| Compound | Space group | System | Method | Remark | Result |
|---|---|---|---|---|---|
| rupture of the silicon–oxygen bond of the low-k organosilicate model compound Si(CH$_3$)(OH)$_2$-OH by the HF$_2$⁻ anion in an aqueous medium | - | plus 3 explicit H2O, etchant conc. 1 M, proceeding associatively | PBE0-D3(BJ)/SMD//B3LYP-D4 | this method missed its lab check | Gibbs free energy barrier at 25 °C (largest rise from the reactants or any preceding minimum) 68.1 kJ/mol; base-10 logarithm of the per-bond Eyring rate in s⁻¹ at 25 °C and an etchant concentration of 1 mol L⁻¹ 0.9 |
| wurtzite-type AlN with strontium substituted on 8.33% and tin on 8.33% of the cation sites | - | stress-free, Al$_{40}$Sr$_4$Sn$_4$N$_{48}$ SQS supercell, one configuration | r2SCAN+rVV10 | - | stiffened longitudinal acoustic velocity along c 9.23 km/s |
| otherwise H-passivated Si(110) surface | - | reaction GeH4(g) → GeH3* + H* (dissociative adsorption) at two top atoms that surface each other across a trough (bare Si and bare Si), periodic surface cell, 1.25 nm² | r2SCAN+rVV10 | - | formed Ge-Si bond length in the final state (FS) 2.39 Å; formed H-Si bond length in the final state (FS) 1.49 Å |
| am-InGaZnO$_4$ | - | O atom (bonded to 2 Ga and 1 Zn; 2.48 Å from the defect) at an O vacancy (charge +2; the missing O was bonded to 2 Ga and 1 Zn; nearest metals Ga at 1.6 Å, Zn at 1.9 Å, Zn at 2.5 Å, Ga at 2.8 Å and Zn at 3.1 Å) | HSE06 on r2SCAN geometries | such values missed their lab check; a learned potential made the glass; includes a lasting rearrangement of the glass | ¹⁷O quadrupole coupling C_Q (eQV_zz/h) 4.41 MHz |
| the gas-phase dissociative ionization e⁻ + ScCl3(CO) → ScCl2(CO)⁺ + Cl + 2 e⁻ | - | - | ωB97M-V//ωB97X-D3(BJ) | not checked against measurements | 0 K thermochemical threshold energy 11.91 eV |
| AlN(0001), with NH2 on three in four of the top Al atoms and NH3 on the rest | - | Cl atom (bonded to Al of the surface; accepting 4 H bonds from N) of reacted SiCl4 (split into Cl3H2NSi (with NH2 from the slab, with no bond to the surface) and Cl (on Al)), coverage 1.00 per nm² | HSE06 ΔSCF on r2SCAN+rVV10 geometries | its lab check passed, but had no case like this; the slab has an unscreened polarization field; the slab's own field lowers the top's lines by roughly 0.55 eV against the substrate's; other products may be lower | Cl 2p3/2 binding energy (referenced to the vacuum level of the adsorbate-free surface, calibrated to one measured line) 202.91 eV |
| β-trisilicon tetranitride | P6$_3$/m | $\mathrm{Ge_{Si}}$ defect, defect charge q = 0, n$_{def}$ = 1 × 10^20 cm^-3, orientation-averaged | PBEsol (partly with r2SCAN force constants) + T-matrix and Boltzmann transport | the same calculation in r2SCAN missed its lab check; this method makes the pure crystal's conductivity far too high; a defect's relative effect may be much too large | lattice thermal conductivity suppression (1 − κ$_L$/κ$_L$,0) at room temperature 46 % |
| alpha-quartz silicon(IV) oxide | - | $\mathrm{C_{i}}$ defect, charge -1, spin 1/2, about C1 symmetry, nucleus: C with 1 O at 1.33 Å and 2 Si at 1.81 Å, part of the defect and with the most spin | r2SCAN on HSE06 geometries | - | Voronoi atomic spin population ρ 0.614 electrons |
| Si-terminated MoSi$_2$(10-11) slab (hexagonal bulk structure) with CHCHCHCC adsorbed | - | - | r2SCAN+rVV10//rev-vdW-DF2 | the same calculation in rev-vdW-DF2 missed its lab check | formation energy referenced to gas-phase CH$_4$ and H$_2$ 6.19 eV |
| the reaction MoO((CH3)3CN)* → Mo((CH3)3CN)* + O* on Mo(110) | - | - | harmonic transition-state theory on rev-vdW-DF2 | this method missed its lab check on barriers; a bond is so stretched that an adsorbate may be little more than its pieces; a ligand is bound by another atom than usual; the saddle has no imaginary mode on a rigid slab; the barrier may be too low, as DFT didn't follow the whole path; an earlier saddle may be higher | log10 of the site-normalized backward rate constant in s⁻¹ at unit coverages, 300 °C 7.8 |
| a-In–Ga–Zn–O with cation ratio In:Ga:Zn = 1:1:4 | - | O atom (bonded to 1 Ga and 3 Zn; 2.86 Å from the defect) at an O vacancy (charge +2; the missing O was bonded to 1 In and 3 Zn; nearest metals Zn at 1.9 Å, Zn at 2.1 Å, In at 2.2 Å, Zn at 2.5 Å and Zn at 3.6 Å) | HSE06 on r2SCAN geometries | such values missed their lab check; a learned potential made the glass; the sign means little, as η is near 1 | ¹⁷O quadrupole coupling C_Q (eQV_zz/h) 3.07 MHz |
| NiSbSe | P2$_1$3 | cell and coordinates from the r²SCAN meta-GGA | HSE06 + Boltzmann transport with a constant mean free path | not checked against measurements | orbital contribution to the transverse MR ratio (3-axis avg., B·λ = 100 T·nm) 1.2 %; orbital contribution to the transverse MR ratio (3-axis avg., B·λ = 1000 T·nm) 53 %; longitudinal Lorentz-force magnetoresistance Δρ/ρ$_0$ (three-axis mean, B × mean free path = 100 T nm) 0.83 %; longitudinal Lorentz-force magnetoresistance Δρ/ρ$_0$ (three-axis mean, B × mean free path = 1000 T nm) 26 % |